First-principles data

r2SCAN meta-GGA gives Rh2IrO6 [P42/mnm] (remark: metallic, and in good metals electrons carry most of the heat) a bulk over shear modulus of 2.60, a longitudinal sound speed of 6.90 km/s, a transverse sound speed of 3.48 km/s, a mean sound speed of 3.91 km/s, a Debye temperature of 532 K and a minimum lattice thermal conductivity of 1.6 W/(m K). r2SCAN meta-GGA gives Hf5 N4 [I4/m, tetragonal] (remark: metallic, and in good metals electrons carry most of the heat) a bulk over shear modulus of 1.86, a longitudinal sound speed of 5.52 km/s, a transverse sound speed of 3.09 km/s, a mean sound speed of 3.43 km/s, a Debye temperature of 437 K and a minimum lattice thermal conductivity of 1.2 W/(m K). r2SCAN meta-GGA predicts that Br1 N1 Zn2 [Pna2_1, orthorhombic] has a bulk over shear modulus of 2.06, a longitudinal sound speed of 3.99 km/s, a transverse sound speed of 2.17 km/s, a mean sound speed of 2.42 km/s, a Debye temperature of 275 K and a minimum lattice thermal conductivity of 0.67 W/(m K). r2SCAN meta-GGA predicts that Cu1 Mg4 Pd3 [R-3m, rhombohedral] (remark: metallic, and in good metals electrons carry most of the heat) has a bulk over shear modulus of 3.02, a longitudinal sound speed of 4.66 km/s, a transverse sound speed of 2.23 km/s, a mean sound speed of 2.51 km/s, a Debye temperature of 299 K and a minimum lattice thermal conductivity of 0.81 W/(m K). r2SCAN meta-GGA gives Ga3 Hf3 Pd2 Rh1 [P-6, hexagonal] (remark: metallic, and in good metals electrons carry most of the heat) a bulk over shear modulus of 2.13, a longitudinal sound speed of 4.78 km/s, a transverse sound speed of 2.57 km/s, a mean sound speed of 2.87 km/s, a Debye temperature of 333 K and a minimum lattice thermal conductivity of 0.84 W/(m K). r2SCAN+U gives Mn5 O24 P6 Ti1 [P1, triclinic] a bulk over shear modulus of 2.41, a longitudinal sound speed of 7.77 km/s, a transverse sound speed of 4.02 km/s, a mean sound speed of 4.50 km/s, a Debye temperature of 582 K and a minimum lattice thermal conductivity of 1.7 W/(m K). r2SCAN meta-GGA gives Si1 Zn1 Zr1 [Pnma, orthorhombic] (remark: metallic, and in good metals electrons carry most of the heat) a bulk over shear modulus of 1.54, a longitudinal sound speed of 6.27 km/s, a transverse sound speed of 3.70 km/s, a mean sound speed of 4.10 km/s, a Debye temperature of 481 K and a minimum lattice thermal conductivity of 1.2 W/(m K). r2SCAN meta-GGA gives Ba5(PO4)3F [P63/m] a bulk over shear modulus of 2.32, a longitudinal sound speed of 4.85 km/s, a transverse sound speed of 2.54 km/s, a mean sound speed of 2.84 km/s, a Debye temperature of 331 K and a minimum lattice thermal conductivity of 0.85 W/(m K). r2SCAN meta-GGA predicts that ErPd2In [Fm-3m] (remark: metallic, and in good metals electrons carry most of the heat) has a bulk over shear modulus of 3.11, a longitudinal sound speed of 3.96 km/s, a transverse sound speed of 1.88 km/s, a mean sound speed of 2.11 km/s, a Debye temperature of 237 K and a minimum lattice thermal conductivity of 0.61 W/(m K). r2SCAN meta-GGA predicts that In3 Pt2 Y3 [P-62m, hexagonal] (remark: metallic, and in good metals electrons carry most of the heat) has a bulk over shear modulus of 2.31, a longitudinal sound speed of 3.95 km/s, a transverse sound speed of 2.07 km/s, a mean sound speed of 2.31 km/s, a Debye temperature of 241 K and a minimum lattice thermal conductivity of 0.55 W/(m K). r2SCAN meta-GGA predicts that BaPtIn [P213] (remark: metallic, and in good metals electrons carry most of the heat) has a bulk over shear modulus of 4.71, a longitudinal sound speed of 2.76 km/s, a transverse sound speed of 1.12 km/s, a mean sound speed of 1.27 km/s, a Debye temperature of 120 K and a minimum lattice thermal conductivity of 0.28 W/(m K). r2SCAN meta-GGA predicts that Cr1 S6 Ti3 [P-31c, trigonal] has a bulk over shear modulus of 1.19, a longitudinal sound speed of 6.14 km/s, a transverse sound speed of 3.87 km/s, a mean sound speed of 4.26 km/s, a Debye temperature of 486 K and a minimum lattice thermal conductivity of 1.1 W/(m K).